Task: estimate the optB88-vdW//rev-vdW-DF2 result for dissociation of adsorbed C₂H₄ into 2 adsorbed CH₂ on Cu(111) (remark: the same calculation in rev-vdW-DF2 missed its lab check; the saddle has no imaginary mode on a rigid slab).
Answer: activation barrier from the adsorbed reactant 1.90 eV and energy of the transition state relative to the gas-phase reactant 1.48 eV

Task: estimate the r2SCAN with HSE06 band edges + a hydrogenic model with r2SCAN's band mass result for a Ge_Zn center in zincite (ZnO) (best-case growth conditions for incorporation, μ_Ge = 0 eV and μ_Zn = -0.42 eV with the elemental standard states as zero) (remark: not checked against measurements).
Answer: formation energy with Fermi level at valence band top (charge +1) -1.67 eV and formation energy with Fermi level at valence band top (charge 0) 0.84 eV

Task: estimate the r2SCAN+rVV10 result for Nb on W's site beside N on S's site in free-standing monolayer 2H-WS2 (remark: a lower bound, as the guest's own compounds aren't counted; not checked against measurements).
Answer: formation energy when neutral (W-rich, with Nb from bcc Nb and N from N2 gas) -0.59 eV and formation energy when neutral (S-rich, with Nb from bcc Nb and N from N2 gas) -1.86 eV

Q: What does CCSD(T)//PBE0-D3(BJ) give for the gas-phase reaction Al(dmap)I2 → Al(CH3N(CH2)CH3)I2 + CH3CHO (dmap: 1-dimethylamino-2-propoxide) (remark: the same calculation in ωB97M-V missed its lab check on main-group barriers; the saddle lies below the separated products)?
A: The activation enthalpy at 298 K (one step) is 270.0 kJ/mol.

Q: What does PBEsol give for an F interstitial at the Σ9 (221)/[11̄0] symmetric tilt GB in CsCl-type NiAl (A = 0.74 nm² per solute) (remark: not checked against measurements)?
A: The segregation energy from an interstitial site in bulk NiAl (negative if bound) (most stable site) is -2.24 eV.

Q: What does r2SCAN give for a Ga atom (neighbours O at 1.80, 1.90 and 1.95 Å; nearest metal Ga at 2.87 Å; 4.85 Å from the defect) with the most spin in its sphere at an O vacancy holding one H (charge 0; as H on metal; the missing O was bonded to 2 Ga and 1 Zn; nearest metals Zn at 1.6 Å, Ga at 1.9 Å, Ga at 2.2 Å, Zn at 3.3 Å and Zn at 3.6 Å) in a-Ga-Zn-O (cation ratio Ga:Zn = 2:1) (remark: not checked against measurements; a learned potential made the glass; this method's Ga and In couplings were 30 to 70% too small in two measured radicals; the isotropic part lacks core polarization; this form is never the stable one in HSE06)?
A: The isotropic ⁶⁹Ga hyperfine coupling is 1370 MHz, the principal ⁶⁹Ga hyperfine value (smallest in size) is 1305 MHz, the principal ⁶⁹Ga hyperfine value (middle in size) is 1311 MHz and the principal ⁶⁹Ga hyperfine value (largest in size) is 1494 MHz.

Q: What does r2SCAN + dilute-defect thermodynamics with r2SCAN vibrations give for a Mo_Al center in Al₅Mo in R3̄c (site symmetry 3., multiplicity 12) (remark: not checked against measurements)?
A: The log10 of the equilibrium concentration per lattice site at 400 °C (stoichiometric crystal) is -16.3, the log10 of the equilibrium concentration per lattice site at 400 °C (0.2 at.% excess Al) is -20.8 and the log10 of the equilibrium concentration per lattice site at 400 °C (0.2 at.% excess Mo) is -2.9.

Task: estimate the ωB97X-D3(BJ) result for the protolysis transition state (NbF₅ + (CH₃)₂NNH₂ → Nb(CH₃N(CH₃)NH)F₄ + HF, gas phase) (singlet PES).
Answer: H-F distance (forming bond) 1.16 Å and H-F Mayer bond order (forming bond) 0.49

Q: What does r2SCAN-D4//ωB97X-D3(BJ) give for the dissociation of an isolated InO₂ molecule into InO and O⁻ upon capture of a free electron (remark: not checked against measurements)?
A: The thermochemical threshold energy at 0 K is 1.28 eV.

Q: What does HSE06 on r2SCAN geometries give for an In atom (bonded to 5 O; 3.60 Å from the defect) at interstitial H (charge -1; as H on metal; nearest metals Ga at 1.7 Å, Zn at 1.7 Å, Zn at 2.8 Å, Ga at 3.1 Å and Zn at 3.2 Å) in amorphous form of InGaZnO₄ (remark: such values missed their lab check, which had only other elements; a learned potential made the glass; usually not the lowest form at this charge)?
A: The quadrupole coupling C_Q of ¹¹⁵In is -300 MHz.

Task: estimate the r2SCAN+rVV10 result for a C atom (in C14H17Ru; bonded to 2 H and 2 C; one of 2 alike) of the adsorbed product of the step Ru(EtCp)2 → C14H17Ru* + H* (Ru(EtCp)2 dissociates at a C-H bond of an ethyl's CH3) on Ir(111)-(2×2) with 0.25 ML of O in fcc sites (0.98 nm⁻² coverage) (remark: the product may have lower forms).
Answer: shortest bond length C-H 1.10 Å, longest bond length C-H 1.11 Å, shortest bond length C-C 1.50 Å, longest bond length C-C 1.53 Å and height above the adsorbate-free surface's top heavy atom 1.6 Å

Q: What does transition-state theory on rev-vdW-DF2//r2SCAN+rVV10 give for the reaction [C8H20NSi]* + HfCl4 → Cl* + [C8H20NSi]HfCl3* at a full inhibitor layer of butyl(dimethylamino)dimethylsilane (bound by SiMe2(nBu)(NMe2) → SiC8H20N* + ½ H2; 2.0 per nm²) on W (110), bare (in-plane cell area 1.48 nm², pressure of the gas 10 Pa) (remark: not checked against measurements; from a constrained structure, not a true saddle; the product can fall back, so it assumes a further step that takes 1 s; with estimated vibrations)?
A: The log10 of the net rate per site in s⁻¹, ignoring competing reactions (150 °C) is -20.8, the log10 of the net rate per site in s⁻¹, ignoring competing reactions (250 °C) is -19.5 and the log10 of the net rate per site in s⁻¹, ignoring competing reactions (350 °C) is -18.6.

Q: What does transition-state theory on rev-vdW-DF2//r2SCAN+rVV10 give for the reaction HfCp(NMe2)3 → Hf(C5H5)(NMe2)2* + NMe2* (HfCp(NMe2)3 = (cyclopentadienyl)tris(dimethylamido)hafnium) on bare Ru(0001) (1.01 nm² cell, gas at 10 Pa) (remark: this method missed its lab check on sticking probabilities; crowded by its periodic images; the product can fall back, so it assumes a further step that takes 1 s; with estimated vibrations)?
A: The log10 of the net rate per site in s⁻¹, ignoring competing reactions (150 °C) is -6.7, the log10 of the net rate per site in s⁻¹, ignoring competing reactions (250 °C) is -5.5, the log10 of the net rate per site in s⁻¹, ignoring competing reactions (350 °C) is -4.7 and the log10 of the net rate per site in s⁻¹, ignoring competing reactions (450 °C) is -4.9.

Q: What does PBE0-D3(BJ)//ωB97X-D3(BJ) give for the gas-phase ion-pair formation e⁻ + SiHClI → SiHI⁺ + Cl⁻ + e⁻ (remark: not checked against measurements)?
A: The thermochemical threshold energy at 0 K is 8.60 eV.

Task: estimate the LC-ωPBE-D3(BJ)/SMD//B3LYP-D4 result for the aqueous cleavage of the Si-O bond of Si-OH at a corner of the cube Si8O12, whose other corners bear H (a cluster model of SiO2) by HF (3 additional explicit water molecules, 1 M etchant, associative mechanism) (remark: this method missed its lab check; the change with temperature is unreliable).
Answer: log10 of the Eyring rate per bond in s⁻¹ (80 °C, 1 mol/L of etchant) 3.7

Task: estimate the LAK on r2SCAN geometries result for an O atom (bonded to 1 In and 2 Ga; 3.51 Å from the defect) at an O vacancy (charge 0; the missing O was bonded to 1 In and 2 Ga; nearest metals Ga at 1.6 Å, Ga at 1.6 Å, In at 2.1 Å, Zn at 3.2 Å and In at 3.2 Å) in amorphous In-Ga-Zn oxide (In:Ga:Zn = 2:1:1) (remark: such values missed their lab check; a learned potential made the glass).
Answer: quadrupole coupling C_Q of ¹⁷O 4.43 MHz

Task: estimate the HSE06 on r2SCAN geometries result for an ordered alloy with Si substituting for 1 of 8 Al atoms in AlN in P6₃mc (wurtzite, charge-neutral Al₇SiN₈ supercell, space group P3m1, (101̄0)[1̄21̄0] shear, other stress components relaxed) (remark: not checked against measurements; earlier instabilities weren't tested).
Answer: ideal shear strength (estimated at r2SCAN's peak strain) 18.1 GPa

Task: estimate the ωB97M-V//ωB97X-D3(BJ) result for the gas-phase dissociative electron attachment e⁻ + InMe(OiPr) → In(OiPr) + CH3⁻ (remark: not checked against measurements).
Answer: thermochemical threshold energy at 0 K 0.62 eV

Task: estimate the ωB97M-V/C-PCM//B3LYP-D4 result for the wet-etch step in which aqueous F⁻ breaks the Si-O bond of the SiO₂ cluster model SiF₃-OSi(OH)F₂ (3 additional explicit water molecules, 1 M etchant, associative mechanism) (remark: this method missed its lab check; the change with temperature is unreliable).
Answer: log10 of the Eyring rate per bond in s⁻¹ (80 °C, 1 mol/L of etchant) 6.1

Q: What does r2SCAN give for the (V_N–V_Si) defect complex in beta-Si₃N₄ (N site, CN = 3 (Si), d_avg = 1.73 Å, M = 1 μB (q = 0), 0 μB (q = -1), metastable at q = -1)?
A: The mass-weighted displacement ΔQ between the charge states (0/-1) is 1.21 amu^½ Å and the largest displacement of an atom between the charge states (0/-1) is 0.15 Å.

Task: estimate the RPBE//rev-vdW-DF2 result for surface decomposition of SiFI₃* to SiFI₂* + I* on the Si termination of NiSi₂(111) (remark: not checked against measurements).
Answer: reaction energy (each species adsorbed separately) -1.10 eV

Q: What does optB86b-vdW give for 1L-WS₂ on 2L-MoS₂ (AbA BaB AbA stacking) (stacking listed bottom to top, anions in uppercase, layers strained to a common in-plane lattice constant) (remark: not checked against measurements)?
A: The valence band maximum relative to the vacuum above is -5.518 eV and the conduction band minimum relative to the vacuum above is -4.416 eV.

Q: What does BEEF-vdW on rescaled rev-vdW-DF2 geometries give for substitutional O at the Ni site 4.0 Å below the Ni/Si-terminated NiSi(111) surface (b < a < c setting, O relaxes off-site) (remark: the same calculation in rev-vdW-DF2 missed its lab check on pure metals; a whole plane shifted sideways, so it may depend on the slab's size)?
A: The substitution energy (O taken from gaseous H2O minus H2, Ni returned to ferromagnetic solid Ni) is 2.16 eV.

Task: estimate the r2SCAN+rVV10 result for the reaction Hf(NMe2)4 → Hf(NMe2)3* + NMe2* (dissociative adsorption) on Pt(111) surface, no adsorbates or surface termination groups (surface cell area 1.07 nm²) (remark: not checked against measurements; its electronic state is in doubt).
Answer: adsorption energy before reaction (negative if bound) -4.27 eV, reaction energy (from the separated reactants to the product) -3.44 eV and reaction energy (from the separated reactants to the product, at the best site found) -3.85 eV